* barium iron oxide Ba$_3$Fe$_2$O$_6$ (I4/mmm), temperature: 300 K: r²SCAN+U wavenumber below which vibrational modes carry 50% of the heat current 55 cm-1, wavenumber below which vibrational modes carry 90% of the heat current 279 cm-1
* ZnAlON (Pca21), at 600 K: r²SCAN wavenumber below which vibrational modes carry 50% of the heat current 68 cm-1, wavenumber below which vibrational modes carry 90% of the heat current 234 cm-1
* As2 Hg1 O6 (P-31m), temperature: 300 K: r²SCAN wavenumber below which vibrational modes carry 50% of the heat current 122 cm-1, wavenumber below which vibrational modes carry 90% of the heat current 378 cm-1
* MoRu3 (P-6m2), at 600 K: r²SCAN wavenumber below which vibrational modes carry 50% of the heat current 142 cm-1, wavenumber below which vibrational modes carry 90% of the heat current 194 cm-1